Calculated properties

Compound; Space group; System; Theory; Remark; Result
AlNbO4 (aluminum orthoniobate); No. 3; F-for-O substitution (site 4 of 6), 1 in 24; HSE06; -; substitution energy 0.65 eV
Ba5Mg; C2/m; -; HSE06; -; density of states within about 0.2 eV of the Fermi energy 1.257 states/eV per atom
LaPt4Ni; No. 162; neutral Pt-site vacancy (8-fold site), 36-atom cell; HSE06; -; density of states within about 0.4 eV of the Fermi energy 0.528 states/eV per atom
PbCd3Se4; Pm; -; optB86b-vdW; doubtful: it includes the strain energy of another functional's geometry; enthalpy of formation -0.47 eV/atom
Sc4Ge3; No. 220; -; rVV10; -; density of states within about 0.4 eV of the Fermi energy 0.546 states/eV per atom
Ca3STe2; P-3m1; (11-20) surface, 4.3 Å film; PBEsol; -; valence band maximum below the vacuum level 4.83 eV
Si3C2Ge; C222; neutral C vacancy (site 2 of 3), 24-atom cell; PBEsol; -; "average outward breathing displacement of the defect's nearest neighbours -0.010 angstrom; maximum displacement of a host atom from its unrelaxed position 0.374 angstrom"
NbWSSe3; No. 31; P-for-S substitution, 1 in 4; r²SCAN+D3(BJ); -; density of states within about 0.4 eV of the Fermi energy 0.405 states/eV per atom
In2SeS; P2/m; -; PBEsol; without LO-TO splitting; highest optical phonon frequency at Γ 300 cm⁻¹
Mg2BrI3; Pm; neutral I vacancy (site 3 of 3), 24-atom cell; rVV10; -; "cell spin magnetic moment 1 Bohr magnetons; maximum local spin moment 0.091 Bohr magnetons"
211 MAX phase Ta2AlC; -; neutral Al-site vacancy, 32-atom cell, from the pure elements; PBEsol; -; formation enthalpy 3.32 eV
Zr4CuAs; P4/mcc; (101) surface, 8.3 Å film; PBEsol; -; surface energy γ 1.82 J m⁻²
Hf2S3Se; Pm; sheet, 2 layers; LDA; -; calculated smallest valence-to-conduction band gap at the same k-point 0.864 eV
CoCu6Al3; P3m1; Li substituting for Cu (site 5 of 6), 16.7% Li; PBEsol+DMFT; -; "largest persistent d-electron local moment in the paramagnet 0.500 Bohr magnetons; maximum equal-time d-shell moment 1.470 Bohr magnetons"
cubic CaSiO3 perovskite; Pm-3m; Se substituting for O, 1 in 24; TPSSh; -; "calculated maximum gap around the Fermi energy 3.552 eV; calculated occupied-unoccupied gap 3.552 eV"
ordered Mg0.25Zn0.75Se; No. 215; neutral Se-site vacancy, 32-atom cell; GW (G₀W₀@r²SCAN); -; "calculated maximum gap around the Fermi energy 3.079 eV; calculated occupied-unoccupied gap 3.079 eV"
Ca3Pd2Au; No. 123; (1 1 0) surface plane, 7.4 Å film; r²SCAN; -; calculated energy band gap 0.00 eV
CrPdAg2; P4/mmm; -; SevenNet-l3i5 (machine-learned potential); doubtful: it relaxed to a cell whose proportions differ from the given one's by over 8%; "C44 60.89 GPa; VRH Poisson's ratio 0.334; isotropic aggregate VP 4.032 km/s; transverse wave speed cT in a polycrystalline solid 2.012 km/s; θD from elastic constants 261.7 K"
TiIr3; No. 194; (10-10) surface plane, 9.5 Å film; r²SCAN+SOC; -; surface energy γ 2.74 J m⁻²
ordered Ge1.5Si1.5C2; No. 44; -; LDA; -; density of states within about 0.4 eV of the Fermi energy 0.129 states/eV per atom
TiMnTe8; No. 89; -; PET-OMat-S (machine-learned potential); -; "Voigt–Reuss–Hill shear modulus 10.54 GPa; E_VRH 27.32 GPa; maximum zone-centre phonon frequency ω_max of the modelled cell 223.1 cm⁻¹; energy relative to the composition-weighted average of TiTe4 and MnTe4 in their P4/mcc forms 4.748 meV/atom; VRH Poisson's ratio 0.296"
PtCu2Al; I-4m2; (100) surface, 3.7 Å film; r²SCAN; -; "average nearest-neighbor distance ⟨dNN⟩ 2.498 angstrom; extent of the slab's atomic coordinates along the surface normal 2.157 angstrom; smallest interatomic separation 2.455 angstrom"
14H polytype of plumbous iodide; -; 2D form, 1 layer; r²SCAN+rVV10; -; cleaving energy 0.18 J m⁻²
CrPt7; No. 225; Fe-for-Cr substitution, 1 in 4; r²SCAN-L; -; "density of states within about 0.4 eV of the Fermi energy 1.314 states/eV per atom; spin polarization P close to the Fermi level 13.28 %; cell spin magnetic moment 17.47 Bohr magnetons; maximum local spin moment 3.349 Bohr magnetons"